DFT results

| Crystal | Symmetry | Case | Method | Remark | Result |
|---|---|---|---|---|---|
| wurtzite Al0.75Sc0.25N with Ga on 8.33% of the cation sites | - | (0001) film at +2% biaxial strain, one quasi-random Al32Sc12Ga4N48 cell | r²SCAN+rVV10 | - | mean in-plane Born effective charge of N (plane normal to c) -2.71 e; average Born effective charge of N along the c axis -2.91 e |
| a parallel bilayer of WSe2 in AbA AbA stacking | - | under a vertical pressure of 8 GPa, sites lettered from the bottom, anions in capitals | rev-vdW-DF2 | not checked against measurements; sensitive to the choice of valence shells | GSFE (enthalpy) w.r.t. AbA BcB stacking 345.92 meV per unit cell; d_int (distance between the layers' facing atomic planes) 3.248 angstrom |
| gas-phase ion-pair formation e⁻ + AsH2(NMe2) → AsH2⁻ + NMe2⁺ + e⁻ | - | - | PBE0-D3(BJ)//ωB97X-D3(BJ) | not checked against measurements; a ground state's spin is unsure; the ion is taken intact, though it has a lower isomer | thermochemical threshold at 0 K 9.69 eV |
| Al adatom on Al-terminated Cmmm Al2Ti(110) | - | lowest-energy bulk-like termination, cell with a < b | RPBE | not checked against measurements; uses lower magnetic states in which it wasn't relaxed; this ideal face wouldn't be stable in equilibrium | effective formation energy E_f,eff at T = 300 °C, referenced to the stoichiometric bulk 0.09 eV |
| bare ruthenium(0001) | - | reaction CHO2* + H2O → HCOOH + OH* at a full inhibitor layer of HCOOH (bound by HCOOH → CHO2* + ½ H2; 7.6 per nm²), in-plane cell area 1.57 nm² | optB88-vdW//r²SCAN+rVV10 | r2SCAN+rVV10 missed its lab check on layers' densities and losses | ΔE‡ (from the adsorbed state) 1.82 eV; apparent barrier (transition state vs. separated reactants) 0.98 eV |
| surface reaction SiH₂_ads → SiH_ads + H_ads on C54-type TiSi₂(131) terminated by both Si and Ti atoms (axis convention a < b < c) | - | - | r²SCAN+rVV10//rev-vdW-DF2 | not checked against measurements | ΔE_r (each adsorbed species calculated separately) 0.13 eV |
| Zr adatom on free-standing graphene with a F-passivated six-atom pore (one ring missing), one F on each of the 6 rim atoms | - | - | RPBE on r²SCAN+rVV10 geometries | not checked against measurements; a trap on the path costs more to leave | through-sheet diffusion barrier from where the atom lands 0.32 eV |
| zinc-blende Si₀.₅Ge₀.₅ | - | Hf interstitial defect, ordered alloy, lowest-energy configuration along the migration path | DFT-HSE06 | not checked against measurements | relaxation volume in charge state 0 14.4 Å^3 |
| gaseous tBu⁺ | - | singlet, cation of: tert-butyl radical | ωB97X-D3(BJ) | - | minimum C-H bond length 1.098 angstrom; max. C-H bond distance 1.115 angstrom; C–C bond distance 1.464 angstrom |
| otherwise Cl-passivated Si(001)-2×1 surface | - | reaction H2Se(g) → SeH* + H* (dissociative adsorption) at the two atoms of one dimer (bare Si and bare Si), in-plane supercell area 2.36 nm² | transition-state theory on HSE06-D3(BJ)//r²SCAN+rVV10 | r2SCAN+rVV10 missed its lab check on barriers | log10 k (s⁻¹) for barrier crossing from the adsorbed state, 400 °C 11.6; log10 k (s⁻¹) for barrier crossing from the adsorbed state, 600 °C 11.8; log10 k (s⁻¹) for barrier crossing from the adsorbed state, 800 °C 12.0; log10 k (s⁻¹) for barrier crossing from the adsorbed state, 1000 °C 12.1 |
| COOH* dissociation to CO₂* + H* at the (111) surface of rhodium | - | - | RPBE//rev-vdW-DF2 | - | E_a from the adsorbed reactant 1.06 eV |
| CdTe | F-43m | in tension along [100], other stresses relaxed | HSE06 on r²SCAN geometries | the same calculation in r2SCAN missed its lab check; a rough estimate, from a coarse k-mesh; in r2SCAN an instability sets in before the peak | theoretical tensile strength (estimated at the strain of the r2SCAN stress peak) 14.4 GPa |
| amorphous HfO₂ with 6.7 OH/nm² | - | reaction TiCl4 → TiCl3* + Cl*, in-plane cell area 1.19 nm² | ωB97M-V//r²SCAN+rVV10 | r2SCAN+rVV10 missed its lab check on barriers; a lower path may exist; a proton moves first, over the path's highest saddle; includes a surface proton's move; one patch of a glass that a learned potential made; other bonds change too; the adsorbed molecule has a nearly broken bond | ΔE‡ (from the adsorbed state) 0.54 eV |
| reaction Al(N(CH3)2)Cl* → AlCl* + N(CH3)2* on Al-terminated θ-CuAl2(001) | - | - | harmonic transition-state theory on RPBE//rev-vdW-DF2 | the surface itself rearranges; a lower minimum than the products' lies just after the saddle | log10 of the reverse rate coefficient in s⁻¹ per surface site at 300 °C, for unit coverages of the reacting species 11.8 |
| Si DB backed by three O atoms near the Si₀.₇₅Ge₀.₂₅(110)/SiO₂ interface, Si₀.₇₅Ge₀.₂₅ strained to Si | - | 4.3 Å into the amorphous SiO2 from interface 2, total charge 0, reaction: Si• + HF → Si-F + H | RPBE + transition-state theory with a kT/h prefactor | one path at one site in one model; not checked against measurements | log10 of the ZPE-corrected forward rate constant in s⁻¹ at 125 °C 6.5; log10 of the ZPE-corrected forward rate constant in s⁻¹ at 400 °C 9.4; log10 k_r (s⁻¹, ZPE-corrected, T = 125 °C) -6.2; log10 k_r (s⁻¹, ZPE-corrected, T = 400 °C) 1.8 |
| bare Pnma-NiSi(010) (shortest cell edge along b) | - | surface Si atom (bonded to H, 4 Ni and Si; 0.1 Å above the adsorbate-free surface's top heavy atom; one of 2 alike) beside reacted AsH3 (split into AsH (on Ni and Si) and 2 × H (on Si)), adsorption density 0.89 nm⁻² | RPBE ΔSCF on r²SCAN+rVV10 geometries | its lab check passed, but had no case like this; the thin slab distorts; the surface is metastable, as it has a lower form; other products may be lower | Si 2p3/2 core-level binding energy (CLBE, Fermi-level reference, aligned to one measured peak) 99.23 eV; silicon 2p3/2 core-electron binding energy shift (ΔCEBE) from the same level in the substrate -0.44 eV |